With r²SCAN+rVV10, we obtain for Na2MnF6 (space group P-31m) (no spin) an energy relative to the ferromagnetic start of 3021 meV per Mn atom.
With mBEEF, we obtain for HfFeCu$_{4}$ (space group F-43m) a volume of 13.1 Å³ per atom.